r²SCAN+rVV10 run on InF3 surface with (01-12) orientation, top In atom (originally bonded to 6 F) carrying 1 tfac (the surface has 1 F fewer; tfac = trifluoroacetylacetonate), A = 1.17 nm² per surface cell finished: Bader charge of the In atom = 2.21 e, total Bader charge of the ligands = -0.65 e, outward displacement of the In atom = -0.01 Å, length of the In atom's shortest bond to the surface = 2.05 Å, number of the In atom's remaining bonds to the surface = 5
r2SCAN run on A-La2O3, In on the La site (In_La) (remark: this charge state isn't settled) finished: Bader charge of the In atom (defect charge +3) = 1.89 e